Calculated properties

According to harmonic transition-state theory on r2SCAN+rVV10//rev-vdW-DF2, the reaction BHCl* → BH* + Cl* on Ru(0001) (remark: the same calculation in rev-vdW-DF2 missed its lab check on barriers) has a log₁₀ of the forward rate constant k_f (s⁻¹) at 200 °C of 8.8, a log₁₀ of the forward rate constant k_f (s⁻¹) at 300 °C of 9.5, a log₁₀ of the forward rate constant k_f (s⁻¹) at 400 °C of 10.0 and a log10 k_b (s⁻¹ per site, unit coverages) at 300 °C of 4.6.
According to HSE06, Mg on Zn's site next to interstitial F in InGaZnO4 in P2/m (Ga and Zn ordered in rows, charge 0, spin 1/2, about C1 symmetry, nucleus: In with 6 O at 2.16 to 2.23 Å, 5.09 Å from the atom with the most spin) (remark: a lower, rearranged state exists; the isotropic part lacks core polarization) has a smallest-magnitude principal value of the ¹¹⁵In hyperfine tensor of -6.32 MHz, a principal ¹¹⁵In hyperfine coupling constant of intermediate magnitude of -6.54 MHz and a ¹¹⁵In HFC tensor principal value of greatest magnitude of -6.85 MHz.
According to PBEsol, the band of the Si-O stretch of O bonded to In and Si (one mode per cell) at the reacting site after the step O-H* + InMe3 → O-InMe2* + CH4 on SiO2(101) (α-cristobalite, 4.9 single silanols/nm²) (cell area 1.6 nm²) (remark: not checked against measurements; the product may have lower forms; rough, from few k-points) has an absolute IR intensity A per cell (E ∥ surface, both directions summed) of 130 km/mol.
At the r2SCAN+rVV10 level, an unsupported (110) nanosheet comprising 6 cationic layers of t-HfO2 (P42/nmc) (Miller indices based on a 3.6 × 3.6 × 5.2 Å unit cell, replacement of 3 O with 2 N, 1 such per 26 Å² cell on each surface) (remark: not checked against measurements; it may have no barrier to the lower form; only metastable) shows a mean d(M–N_4c) at the surface of 2.19 Å, an average Bader charge of surface N_4c of -1.73 e, a mean d(M–O_2c) at the surface of 2.02 Å and an average Bader charge of surface O_2c of -1.29 e.